Calculated properties

| Crystal | Symmetry | System | Functional | Remark | ΔEf [eV] |
|---|---|---|---|---|---|
| triclinic Y₂Ta₂C₃ | P-1 | V_C⁰ center (next to 3 Ta and 3 Y), 35 atoms per supercell, pure elements as reference | r²SCAN | - | 2.53 |
| tetragonal RuPt₄Pd | P4/mmm | Pt_Ru⁰ center, 54 atoms per supercell, pure elements as reference | HSE06 | doubtful: it includes the strain energy of another functional's geometry | -0.04 |
| tetragonal Sr₂Ir₃AgGa₄ | P-4m2 | Oᵢ⁰ center, 30 atoms per supercell, pure elements as reference | PBEsol | - | -1.96 |
| tetragonal LaZnSi | I4₁md | V_Si⁰ center, 30 atoms per supercell, pure elements as reference | r²SCAN | - | 2.31 |